ordered Mg0.4Hg0.4Zn0.2Se (R3m, #160)
functional: HSE06
formation energy: -0.8 eV per atom

ordered Mg0.5Zn0.5SnSb2 (I-4, #82)
functional: r2SCAN
formation energy: -0.2 eV per atom

PdAu6In2 (C2/m, #12)
functional: r2SCAN
formation energy: -0.2 eV per atom

ordered Fr2MgSe1.5S0.5 (Cm, #8)
functional: PBEsol
formation energy: -1.2 eV per atom

Mg5Hg2Se3Te4 (R3m, #160)
functional: r2SCAN
formation energy: -0.9 eV per atom

HfZrSnTe6 (R-3, #148)
functional: r²SCAN+D3(BJ)
formation energy: -0.7 eV per atom

PbVO3 (P4/mmm, #123)
functional: r²SCAN+rVV10
formation energy: -2.1 eV per atom

TaRh3Co3Al (Amm2, #38)
functional: TPSS
remark: doubtful: it includes the strain energy of another functional's geometry
formation energy: -0.3 eV per atom

Li2TeCl6 (P-31c)
functional: r2SCAN
remark: doubtful: it includes the strain energy of another functional's geometry
formation energy: -1.3 eV per atom

Co3AgSn3 (Cm, #8)
functional: PET-OMat-S (machine-learned potential)
formation energy: 0.1 eV per atom

Ta2W6NbMo (Amm2, #38)
functional: r2SCAN
formation energy: -0.1 eV per atom

Ag2Rh5 (I4/mmm, #139)
functional: HSE06
formation energy: 0.1 eV per atom